{"compound": "orthorhombic calcium hafnate", "space_group": "Pnma", "method": "DD-RSH-CAM", "theoretical band gap by DD-RSH-CAM [eV]": 7.61}
{"compound": "lanarkite (monobasic lead sulfate)", "method": "r²SCAN", "density [g/cm³]": 6.95, "energy above competing phases [meV/atom]": -13, "cohesive energy [eV/atom]": 4.34, "experiment": "density = 6.92 g/cm³ (298 K)"}
{"compound": "La27Ir17Ga intermetallic", "space_group": "P1", "method": "r²SCAN", "volume [Å³/atom]": 26.9}
{"compound": "Mg2RuZn3 intermetallic", "space_group": "R-3m", "system": "(21-31) face", "method": "r²SCAN", "surface energy [J/m2]": 1.39}